DFT results

crystal	case	theory	remark	result
amorphous SiO2 with one OH group to six Si (modelled as Si36O75H6)	one He atom, at one cell's bottleneck, in a ring of 9 Si and 9 O atoms, centred 2.05 Å from the nearest atom of the undisturbed glass, closest contact He to O 2.33 Å	rev-vdW-DF2 on r2SCAN+rVV10 geometries	not checked against measurements; the glass is a bond-switching model	activation energy of permeability (peak of the lowest-barrier path across the glass, gas-phase reference) 0.32 eV; diffusion energy barrier ΔE_diff (top of the easiest pathway through the glass, with the lowest-energy site as zero) 0.38 eV
low-density non-crystalline SiO2	one CH4 molecule, one amorphous cell, at its Si8O8 ring bottleneck, nearest atom 2.62 Å from the center in the gas-free matrix, minimum penetrant–matrix distance H–O 2.31 Å	r2SCAN+rVV10	not checked against measurements; the glass is a bond-switching model	activation energy of permeability (peak of the lowest-barrier path across the glass, gas-phase reference) 0.09 eV; diffusion energy barrier ΔE_diff (top of the easiest pathway through the glass, with the lowest-energy site as zero) 0.43 eV; ZPE-corrected minus uncorrected permeation barrier 0.07 eV